Calculated properties

formula  space group  case  functional  work function [eV]
γ′-tetranickel nitride  -  (100)-oriented surface, top layer Ni₂N, then 2 Ni  DFT (r2SCAN)  5.0
ScZr2Ru3  P4/mmm  (001) surface, ending in Sc over Ru  DFT (r2SCAN)  3.0
Ta₆MoIr  I4/mmm  (001)-oriented surface, top layer MoIr, then 2 Ta  DFT (r2SCAN)  4.0
CaCu4P3  P4/mmm  (100) surface, ending in CaCu2P over Cu2P2  DFT (r2SCAN)  3.5
Y5Cu3  P4/mmm  (100) surface, ending in Y3Cu over Y2Cu2  DFT (r2SCAN)  3.4
Cu3Au-type PdCu₃  -  (110)-oriented surface, top layer half a plane of Cu, then PdCu  DFT (r2SCAN)  4.7
GaGeO₃  P-31m  (10-11)-oriented surface, top layer O, then Ga  DFT (r2SCAN)  5.6
ZrNiGa  P-62m  (10-10)-oriented surface, top layer half a plane of ZrNiGa, then Ga  DFT (r2SCAN)  4.1
B2 PdAl  Pm-3m  (100) surface, ending in Al over Pd  DFT (r2SCAN)  4.0
SrAg₂Al₃  P6/mmm  (10-10)-oriented surface, top layer Ag, then 2 Al  DFT (r2SCAN)  4.3
GdCBr  C2/m  (001) surface, ending in Br over Gd  r2SCAN+rVV10  4.6
Ba₄Sn₂O  P2₁/m  (110)-oriented surface, top layer Ba, then Ba and Sn  DFT (r2SCAN)  2.0
YPtP  P-6m2  (10-10) surface, ending in P over Y  DFT (r2SCAN)  4.9
Y₂Pt₂In  P4/mbm  (100)-oriented surface, top layer half a plane of In, then Pt  DFT (r2SCAN)  3.9
TiP2  Pnma  (100) surface, ending in P over P and Ti  DFT (r2SCAN)  5.0
LaNiSb₂  P4/nmm  (001)-oriented surface, top layer 2 Sb, then La  DFT (r2SCAN)  5.4